Calculated properties

aluminum arsenate (space group Cmmm)
functional: mBJ
hole mass (harmonic mean over directions): 1.528 m_e

SrCa5Ga4As8 (space group C2)
functional: HISS
hole mass (harmonic mean over directions): 0.253 m_e
energy of mixing from Ca3Ga2As4 and Sr3Ga2As4 in the C2/c structure: 14.16 meV/atom

La2Se2HF (space group P-6m2)
functional: SCAN
hole mass (harmonic mean over directions): 1.012 m_e

CsRbAg2S2 (space group P4mm)
functional: vdW-DF2
remark: doubtful
hole mass (harmonic mean over directions): 0.995 m_e

MgAs2O6 (space group P-31m)
functional: AM05
remark: doubtful
hole mass (harmonic mean over directions): 3.449 m_e

Ba2CN2BrI (space group Cm)
functional: r²SCAN
remark: doubtful
hole mass (harmonic mean over directions): 1.716 m_e

ScAlB2N4 (space group Pm)
functional: AM05
hole mass (harmonic mean over directions): 1.295 m_e

Zr3Pt4P4 (space group I-42m)
functional: r²SCAN
hole mass (harmonic mean over directions): 0.291 m_e

Al2TeSBr2 (space group P-1)
functional: r2SCAN+D3(BJ)
hole mass (harmonic mean over directions): 1.245 m_e
highest zone-centre vibration of the computed cell: 490.3 cm⁻¹

Mg2LaNbO6 (space group R3)
functional: r²SCAN
hole mass (harmonic mean over directions): 1.690 m_e

BiTeF (space group P63mc)
functional: PBEsol+SOC
hole mass (harmonic mean over directions): 0.287 m_e

Zn2SeCl2 (space group P-3m1)
functional: PBEsol+D3
remark: doubtful
hole mass (harmonic mean over directions): 0.371 m_e

LiCaAs (space group P4/nmm)
functional: WC
remark: doubtful
hole mass (harmonic mean over directions): 1.179 m_e

GeSi3C3Sn (space group Cm)
functional: r2SCAN+SOC
remark: doubtful: the gap is so narrow that the bands may be inverted
hole mass (harmonic mean over directions): 0.309 m_e

Ag2HgGeSSe3 (space group Cm)
functional: r²SCAN
remark: doubtful: the gap is so narrow that the bands may be inverted
hole mass (harmonic mean over directions): 0.235 m_e

BiSbV2O8 (space group P2)
functional: PBEsol
remark: doubtful
hole mass (harmonic mean over directions): 1.325 m_e